Simulation summary

When the europium beryllium chloride EuBeCl4 [I4_1/a] is calculated with r2SCAN+U, with Eu²⁺ and U = 5 eV, the position of the lowest empty 4f level by r2SCAN+U is 11.7 eV and the position of the highest filled 4f level by r2SCAN+U is 1.2 eV.
When Hf3Si2 [P4/mbm] is calculated with GGA-PBE, the volume is 18.1 Å³ per atom.
We ran GGA-PBEsol on RbCN [R3m] and found that its formation energy is -0.19 eV per atom. Experimentally, RbCN (Fm-3m) has a formation enthalpy of -117 kJ/mol (298.15 K).
We ran r2SCAN+D4 on Hg2OBr [C2/c] and found that its calculated band gap is 1.06 eV.